r2SCAN gives ordered In₀.₅Al₀.₅P₀.₂₅Sb₀.₇₅ [Pmm2, orthorhombic] (remark: doubtful) a mean electron effective mass of 0.15 m_e.